DFT results

r²SCAN+rVV10 gives atomic F adsorbed on fluorinated monoclinic ZrO2(001), with 7.5 bridging F per nm² (surface concentration 0.93E14 cm-2) (remark: not checked against measurements) an E_ad (negative values indicate attraction to the surface) of -2.18 eV and a binding energy relative to ½ F₂ (negative = more stable than ½ F₂) of -1.32 eV.